With BEEF-vdW, we obtain for substitutional aluminum on the lead site ($\mathrm{Al_{Pb}}$) (site 3 of 3) in monoclinic ordered PbHf$_{0.75}$Ti$_{0.25}$O$_{3}$ (Pm, No. 6) (1-in-8 replacement) (remark: doubtful: it includes the strain energy of another functional's geometry) a substitution energy of -0.5 eV.

With DFT (r2SCAN), we obtain for triclinic AgAu$_{3}$Hg$_{2}$O$_{8}$ (P$\bar{1}$, No. 2) a mean distance from Au to its 4 nearest neighbours of 2.003 Å.

With RS-DDH, we obtain for substitutional iron on the silicon site ($\mathrm{Fe_{Si}}$) in petedunnite (CaZnSi$_{2}$O$_{6}$) (1-in-8 replacement) (remark: doubtful) a calculated widest gap near the Fermi level of 3.479 eV.

Calculations on tetragonal LaYCd$_{6}$ (P4/mmm, No. 123) with HSE12 yield a density of states within about 0.4 eV of the Fermi level of 0.303 states/eV per atom, a shear modulus (Hill average) of 28.34 GPa, a Young's modulus (Hill average) of 73.20 GPa, an elastic constant C11 of 102.3 GPa, an elastic constant C12 of 29.44 GPa and an elastic constant C13 of 45.72 GPa.

With BEEF-vdW, we obtain for a monoclinic ordered Sn$_{0.25}$Ge$_{0.75}$(100) slab (C2, No. 5) (16.7-Å-thick slab passivated with hydrogen) an electron affinity of 4.3 eV.

Calculations on substitutional silver on the niobium site ($\mathrm{Ag_{Nb}}$) in hexagonal Nb$_{3}$S$_{4}$ (P6$_{3}$/m, No. 176) (1-in-12 replacement) with DFT (r2SCAN) yield a density of states within about 0.4 eV of the Fermi level of 0.375 states/eV per atom.

Calculations on the (100) surface of Fe4Ni5 (I4/mmm) (15.0 Å film) with hybrid DFT (HSE06) (remark: doubtful) yield a spin polarisation near the Fermi level of 6.58 %.

Calculations on Zr substituting for Al in τ-MnAl (P4/mmm) (1 in 16) with DFT (r2SCAN) yield a density of states within about 0.4 eV of the Fermi level of 0.531 states/eV per atom, a spin polarisation near the Fermi level of -36.97 %, a net spin moment of the cell of 41.52 μB and a largest spin moment on one atom of 2.833 μB.